DFT results

## TaBr2F2 (Pc)
r²SCAN+rVV10 results
mean atomic volume: 24.6 Å³ per atom